{"compound": "LuHf₃N₅ (lutetium hafnium nitride)", "space_group": "Cm", "method": "HSE06", "calculated least direct gap [eV]": 2.85}
{"compound": "Mn5H2F8", "space_group": "Pbcn", "method": "r2SCAN+U", "formation energy [eV per atom]": -2.34}
{"compound": "Pr2MgMnO6", "space_group": "R-3", "method": "r2SCAN+U", "remark": "4f moments left out", "largest atomic moment [μB]": 2.57, "magnetisation [T]": 0.00, "lead of parallel spins over the best other order [meV per magnetic atom]": -4}
{"compound": "Fe₃Te (iron telluride)", "space_group": "Pmmn", "method": "r2SCAN+rVV10", "remark": "the magnetic order is undecided", "magnetic moment [μB per atom]": 2.03}
{"compound": "TlRhSnBr₆ (thallium rhodium tin bromide)", "space_group": "P3", "method": "vdW-DF-cx", "formation energy [eV per atom]": -0.61}
{"compound": "ZrPd₂Si₂ (zirconium palladium silicide)", "space_group": "I4/mmm", "system": "without spin polarization", "method": "PBE", "formation energy [eV per atom]": -0.79}
{"compound": "Li₂PdO₂ (lithium palladium oxide)", "space_group": "I4/mmm", "method": "r²SCAN", "largest atomic moment [μB]": 0.31, "magnetisation [T]": 0.23, "size of the spin polarisation at Fermi level [%]": 3, "lead of parallel spins over the best other order [meV per magnetic atom]": 4}
{"compound": "RbMn₂CrO₆ (rubidium manganese chromium oxide)", "space_group": "C2/m", "method": "r²SCAN", "formation energy [eV per atom]": -2.16}
{"compound": "intermetallic FeZn", "space_group": "P4/mmm", "method": "r²SCAN", "density [g/cm³]": 8.04, "energy above competing phases [meV/atom]": 10, "cohesive energy [eV/atom]": 3.08, "states at Fermi level [per eV per atom]": 0.40}
{"compound": "monoclinic BiBa₂SbO₆", "method": "PBE", "magnetic moment [μB per atom]": 0.00}
{"compound": "intermetallic SrCu₆", "space_group": "P3̄1m", "method": "r²SCAN", "volume [Å³ per atom]": 17.0}
{"compound": "CaHgPb", "space_group": "P63/mmc", "method": "r²SCAN", "formation energy [eV per atom]": -0.43}